First-principles data

Si0.75Ge0.25(001)/SiO2 interface with Si0.75Ge0.25 pseudomorphically strained to Si, Si dangling bond (backed by two Si and one Ge, a centre of the Pb family) near the interface, 0.9 Å into the Si0.75Ge0.25 from interface 1, total charge 0, reaction: Si-H + H2S → Si-SH + H2 by HISS + transition-state theory with a kT/h prefactor (remark: one path at one site in one model; the reactants have a lower arrangement; not checked against measurements) -> log10(k_forward [s⁻¹]), ZPE included, at 125 °C -3.7, log10(k_forward [s⁻¹]), ZPE included, at 400 °C 3.3
monoclinic HfO2 (P21/c), C on O's site next to Nb on Hf's site, in its lowest form at each charge by r2SCAN meta-GGA (remark: not checked against measurements) -> relaxation volume (charge state -1, electron reservoir at the VBM) 3.4 Å3, relaxation volume in charge state -1 with the Fermi level at the conduction band minimum 2.5 Å3, slope of defect formation energy vs. (001) biaxial tensile strain, charge state -1, Fermi level at VBM -31 meV/%, dE_f/dε (uniaxial stress ∥ [100], tensile ε > 0, q = -1, EF = E_VBM) -54 meV/%
one N2 molecule on free-standing graphene with a divacancy by rev-vdW-DF2 on r²SCAN+rVV10 geometries (remark: r2SCAN+rVV10 missed its lab check on the few such cases measured; the molecule can also react with the sheet) -> E_ads (physisorption, negative = bound) -0.123 eV
non-crystalline Ga-Zn oxide of metal composition Ga:Zn = 1:5, O atom (bonded to 4 Zn at 1.94 to 2.05 Å), pristine, quenched model 5 by LAK on r²SCAN geometries (remark: such values missed their lab check; a learned potential made the glass) -> electric quadrupole coupling constant C_Q of the O-17 nucleus -2.47 MHz
bilayer of α-In2Se3-type Al2Se3 (fourfold side down) in AbBcA BcCaB stacking, atomic planes listed from the bottom, A/B/C for anions and a/b/c for cations by DFT-LDA (remark: not checked against measurements; rough, as the gap is nearly or fully closed) -> VBM energy with the top-side vacuum level set to zero -6.627 eV, vacuum-aligned CBM (top-side vacuum reference) -6.576 eV
the gas-phase protolysis WOF4 + (CH3)3CNH2 → WO((CH3)3CNH)F3 + HF by r²SCAN-D4//ωB97X-D3(BJ) (remark: the same calculation in ωB97M-V missed its lab check on activation energies; the saddle lies below the separated products) -> Δ‡H at 298 K (singlet PES, referenced to separated reactants) 24.7 kJ mol⁻¹
Al2Pt (Fm-3m, no. 225), Co impurity, element-rich limits at μi = μi(pure element) or where a vacancy formation energy reaches zero, other compounds neglected by PBEsol on r²SCAN geometries (remark: the same calculation in r2SCAN missed its lab check) -> activation energy for Al-vacancy-mediated diffusion at equilibrium under Pt-rich conditions, referenced to the most stable site 2.25 eV, equilibrium Ea for Al-vacancy-assisted diffusion from the ground-state site, Al-rich 6.15 eV
adsorbed CH3 on Al-terminated Al3Ti(110) carrying 17.9 pre-adsorbed Ti per nm², surface cell area 1.4 nm² by rev-vdW-DF2 (remark: the program warned about an electronic state) -> net QTAIM charge on the adsorbate -0.70 e, adsorbate-induced work function change -0.15 eV, highest harmonic wavenumber of the adsorbate 2867 1/cm
polar orthorhombic (Pca21) Hf0.5Zr0.5O2 with Sr on 3.12% of the cation sites and compensating vacancies on 1.56% of the O sites, clamped to the polar phase's (111) plane at +1% biaxial strain, in its own lowest orientation, one quasi-random Zr16Hf15SrO63 cell by DFT-LDA (remark: not checked against measurements) -> ΔE relative to the polar Pca2_1 film 0.0 meV per formula unit
the reactant complex of the gas-phase protolysis In(CH3)3 + PH3 → In(CH3)2(PH2) + CH4, singlet by ωB97X-D3(BJ) -> relative entropy at 298 K and 1 bar (vs. separated reactants) -141.8 J/(mol K), Hirshfeld partial charge summed over the first reactant's atoms -0.22 e
NbN (P-6m2, no. 187), Zn impurity, element-rich limits at μi = μi(pure element) or where a vacancy formation energy reaches zero, other compounds neglected by r2SCAN meta-GGA (remark: not checked against measurements) -> activation energy for interstitial diffusion at equilibrium under Nb-rich conditions, referenced to the most stable site 7.37 eV, activation energy for interstitial diffusion at equilibrium under N-rich conditions, referenced to the most stable site 10.03 eV
hydrolytic cleavage in water of the silicon–fluorine bond on a halogen-etched silicon surface modeled as a Si(SiH3)3–F cluster, no further explicit waters, etchant at 1 mol/L, direct path with no adduct by r²SCAN-D4/SMD//B3LYP-D4 (remark: this method missed its lab check) -> G(reactant complex) − G(separated reactants) at 25 °C 15.6 kJ mol⁻¹, Gibbs energy of activation Δ‡G at 25 °C referenced to the separated reactants (Si–O bond making, Si–F bond breaking, hydrogen transfer) 126.6 kJ mol⁻¹, Gibbs free energy of the product complex relative to the separated reactants at 25 °C 33.6 kJ mol⁻¹
zinc-blende SiGe, O-vacancy pair (O_i–V_Ge), chemically ordered alloy, total spin moment of 1 μ_B in the -1 charge state and 0 μ_B in the -2 charge state by HISS (remark: the same atoms are lower as another defect; this method missed its lab check) -> charge-state transition level (-1/-2) referenced to the VBM 1.06 eV, charge-state transition level (-1/-2) under the CBM 0.29 eV
4H-SiC, Be-for-Si substitution, 4H, q = -2, point group C3v by HSE06 at r²SCAN's lattice -> ⟨d(Be–C)⟩ over 4 C neighbors of the defect Be 1.903 angstrom
Ge_i in a-SiOCN:H (11% H), q = 0, average of the lowest-energy sites of the cells by r2SCAN meta-GGA (remark: this method missed its lab check; the glass is a bond-switching model) -> first-neighbour distance of the Ge atom 1.72 angstrom
amorphous In-Ga-Zn oxide (In:Ga:Zn = 3:1:1), O atom (bonded to 3 In and 1 Zn at 1.99 to 2.37 Å), defect-free, quenched sample 5 by LAK on r²SCAN geometries (remark: such values missed their lab check; a learned potential made the glass) -> electric quadrupole coupling constant C_Q of the O-17 nucleus -2.63 MHz
α-cristobalite SiO2(101) with a single-silanol density of 4.9 nm⁻², reaction O-Al(NMe2)2* + H2O → O-Al(NMe2)(OH)* + HNMe2 (co-reactant's ligand exchange; following O-H* + Al(NMe2)3 → O-Al(NMe2)2* + HNMe2; the grafted Al is bonded to one O and one OH of the surface), 1.63 nm² supercell by HSE06-D3(BJ)//r²SCAN+rVV10 (remark: not checked against measurements; includes a rearrangement after desorption; other bonds change too) -> desorption energy E_des of the gaseous product -0.42 eV
GaN, Fe-F pair (Fe_Ga–F_N), charge +1, spin 2, about Cs symmetry, nucleus: Ga with 4 N at 1.91 to 1.95 Å, 3.31 Å from the atom with the most spin by PBEsol on HSE06 geometries -> ⁶⁹Ga nuclear quadrupole coupling eQV_zz/h -7.47 MHz, Voronoi spin population of the atom 0.013 electrons
alpha-Al2O3 (R-3c), Mg on Al's site next to Y on Al's site, charge 0, spin 1/2, about C1 symmetry, nucleus: Y with 8 O at 2.07 to 3.05 Å, part of the defect, 4.12 Å from the atom with the most spin by r²SCAN on HSE06 geometries (remark: the isotropic part lacks core polarization) -> ⁸⁹Y isotropic hyperfine coupling constant -13.1 MHz, anisotropic ⁸⁹Y hyperfine parameter b (A∥ = a + 2b) -5.40 MHz
rock-salt MgO with 4 Y for Mg and 2 Mg vacancies in 16 formula units, lowest arrangement found, stress-free, space group C2, pseudocubic axes a ≤ b ≤ c by PBEsol on r²SCAN+rVV10 geometries (remark: not checked against measurements) -> avg. Y Born effective charge (BEC, aa component) 3.68 e, bb component of the Born effective charge tensor averaged over Y sites 3.69 e, average dynamical effective charge of yttrium in the c direction 3.69 e, avg. Mg Born effective charge (BEC, aa component) 2.04 e, bb component of the Born effective charge tensor averaged over Mg sites 2.03 e, average dynamical effective charge of magnesium in the c direction 2.03 e
bare wurtzite ZnO(10-10) surface, C atom (in C5HF6O2; bonded to 3 F and C; one of 2 alike) of reacted hexafluoroacetylacetone (enol) (split into C5HF6O2 (on Zn) and H (on O)), surface coverage 0.75 nm⁻² by PBEsol ΔSCF on r²SCAN+rVV10 geometries (remark: its lab check passed, but had no case like this; other products may be lower) -> C 1s core-level binding energy (CLBE, from the surface's pre-adsorption vacuum level, aligned to one measured peak) 297.15 eV
lateral Ge diffusion within the coincidence-lattice interface of Rh(111) on Ti-terminated TiN(111), commensurate 16:13 interface supercell, rotated 13.9°, TiN strained -0.4%/-0.4% by RPBE (remark: the same calculation in r2SCAN missed its lab check; an idealized interface) -> E(substitutional Ge) − E(most stable Ge state there) 0.00 eV
Cl adatom on Al/Rh-terminated RhAl(110) pre-dosed with AlCl at 4.9 nm⁻², surface cell area 1.01 nm² by rev-vdW-DF2 (remark: this method missed its lab check on clean surfaces; an adsorbed state may be short-lived) -> adsorbate binding energy (negative = attractive) -3.26 eV, change in adsorption energy relative to the clean surface (positive = weaker binding) 0.29 eV
amorphous In-Ga-Zn oxide (In:Ga:Zn = 1:4:1), O atom (bonded to 3 Ga; 3.32 Å from the defect) at an O vacancy holding two H (charge +2; as one H on metal and a hydroxyl; the missing O was bonded to 3 Ga and 1 Zn; nearest metals Ga at 1.8 Å, Ga at 2.0 Å, Ga at 2.4 Å, Zn at 2.7 Å and Ga at 3.5 Å) by HSE06 on r²SCAN geometries (remark: such values missed their lab check; a learned potential made the glass) -> electric quadrupole coupling constant C_Q of the O-17 nucleus 6.13 MHz